Calculated properties

## monoclinic Pb₃SnSSe₃ in Cm, No. 8
hybrid DFT (HSE06) results
theoretical band gap: 0.65 eV